Sr2Bi2Se5 (P-3m1, No. 164) by vdW-DF-cx → crystallographic density D_x 6.26 g/cm^3, energy above the lowest-energy combination of other phases 31 meV per atom
Lu6WO12 (R-3, No. 148) by DFT-HSE06 → calculated bandgap 4.3 eV